crystal & case & method & remark & result \\
\hline
hydroxylated m-ZrO2(-111), bridging OH coverage 4.5 nm⁻² & MoO2Cl2 adsorbed on a full inhibitor layer of bis(dimethylamino)dimethylsilane (bound by SiMe2(NMe2)2 + H* → SiC4H12N* + C2H7N; 2.3 per nm²), less one molecule per cell,, 1.33 nm² of surface per supercell & optB88-vdW//r²SCAN+rVV10 & not checked against measurements & adsorption energy of the intact molecule, negative when bound -2.58 eV \\
water molecule taken up intact or as two OH groups by an amorphous oxide of indium, gallium and zinc in the atomic ratio 2:1:2 & at a site beside a void where it rests at charge 0 as two hydroxyls, with O bonded to Ga at 2.10 Å, Zn at 2.19 Å, In at 2.28 Å, and O bonded to Ga at 1.92 Å, Zn at 2.20 Å, In at 2.22 Å, Fermi level at the conduction band minimum, against water vapour & HISS & a learned potential made the glass; not checked against measurements, and a related check on crystals missed; without dispersion; one site in one model & ΔE_f (charge 0) -0.26 eV \\
gaseous SnH3(NCO) & name: trihydrido(isocyanato)tin & ωB97M-V//ωB97X-D3(BJ) & - & proportion of Sn 5p character in the extra electron's orbital in the optimised anion structure 49 %; proportion of Sn 5s character in the extra electron's orbital in the optimised anion structure 18 %; proportion of H 1s character in the extra electron's orbital in the optimised anion structure 15 %; proportion of N 2p character in the extra electron's orbital in the optimised anion structure 7 %; r_rms of the extra electron's orbital in the relaxed anion 2.1 Å \\
HBr-adsorbed a-InGaZnO4 (1.7 HBr/nm², initially bare surface) & removal of one surface atom as H2O(g), periodic surface cell, 1.16 nm² in area & r²SCAN+rVV10 & not checked against measurements; a rebuilt layer, which a real surface needn't reach; an upper bound; one patch of a glass that a learned potential made & minimum removal energy over the sites sampled, any ligands coming from the surface 2.38 eV \\